Computed values

PBE, from the Fermi surface run on MoMn2B4 (Immm) finished: average plasma frequency = 4.14 eV